Computed values

1. TlGeVCl6 (space group P312), neutral O interstitial, 27-atom cell: r2SCAN meta-GGA largest host-atom relaxation distance 1.724 Å
2. Ge₂SiSr₅ (space group I4/mcm), neutral N in an interstitial position, 32-atom cell: r2SCAN meta-GGA largest host-atom relaxation distance 0.348 Å
3. CsCl-type CaPd, neutral N in an interstitial position, 32-atom cell: r2SCAN meta-GGA largest host-atom relaxation distance 0.367 Å
4. Ta7Mo (space group P-1), neutral C interstitial, 32-atom cell: r2SCAN meta-GGA largest host-atom relaxation distance 0.373 Å
5. ScInN2 (space group P1), neutral Sc interstitial, 24-atom cell: r2SCAN meta-GGA largest host-atom relaxation distance 1.826 Å
6. calcium lanthanum palladium arsenide (CaLaPd₅As₂) (space group P4/mmm), neutral Pd interstitial, 36-atom cell: r2SCAN meta-GGA largest host-atom relaxation distance 0.783 Å
7. Cs2PtI6 (space group Fm-3m), neutral Pt interstitial, 36-atom cell: r2SCAN meta-GGA largest host-atom relaxation distance 0.330 Å
8. ordered In₀.₇₅Ga₀.₂₅Sb (space group Pmm2), neutral Sb interstitial, 32-atom cell: r2SCAN meta-GGA largest host-atom relaxation distance 2.077 Å